First-principles data

DFT-PBE run on Ni4Zr2Si4Ge (No. 72) finished: lattice constant a = 7.471 Å, lattice constant b = 15.65 Å, lattice constant c = 5.267 Å